Simulation summary

[RPBE] orthorhombic AgMn3Ni2P3 (Amm2), +0.8% biaxial strain in the (001) plane: net magnetic moment μ = 0.8 μB/atom